Computed values

formula & space group & system & theory & remark & result \\
\hline
CdO$_{6}$Zn$_{5}$ & Cm & - & HSE06@PBE & - & calculated band gap 2.1 eV \\
Cu$_{2}$Nb$_{3}$ & I4/mmm & vanadium replacing Nb (next to 2 Cu and 12 Nb), sublattice concentration 1/15 & r²SCAN & - & energy of substitution 0.0 eV \\
Pb2HfRuO6 & I4/m & (100) surface, 11.3 Å film & HSE & doubtful: the cell may not be fully relaxed & calculated band gap 1.3 eV \\
Au$_{2}$InSn$_{3}$ & P-6m2 & point defect Zn$_{Sn}$ (site 4 of 4), sublattice concentration 1/18 & GGA-PBEsol & doubtful & DOS within ~0.4 eV of E$_{F}$ 0.456 states/eV per atom \\